Simulation summary

crystal & space group & method & remark & magnetic moment [μB/atom] \\
\hline
NiGeAs & No. 31 & r²SCAN & - & 0.00 \\
BiTa3O9 & P21/m & r2SCAN+rVV10 & - & 0.00 \\
SrCu2Sb2 & No. 12 & r²SCAN & - & 0.00 \\
NaMg6GaO8 & No. 123 & r²SCAN & - & 0.00 \\
BiPd2O4 & No. 2 & r²SCAN & - & 0.00 \\
Ca2Mn2C2N & No. 12 & r²SCAN & - & 0.00 \\
DyReB4 & No. 55 & r²SCAN & 4f moments left out & 0.00 \\
zirconium oxide & No. 29 & HSEsol & - & 0.00 \\
Ta2Ni3Si Laves phase & - & r²SCAN & - & 0.48 \\
La7Ga16TaO36 & No. 1 & r²SCAN & - & 0.00 \\
NbGa31Sb8As24 & No. 160 & r2SCAN+rVV10 & - & 0.00 \\
In3AsS2 & No. 51 & r²SCAN & - & 0.00 \\
Y27NiB53 & P-6m2 & r²SCAN & - & 0.00 \\
NiRu5 & Amm2 & r²SCAN & - & 0.00 \\
KNaTiO3 & C2/c & r²SCAN & - & 0.00 \\
TiGeSi & No. 15 & r²SCAN & - & 0.00 \\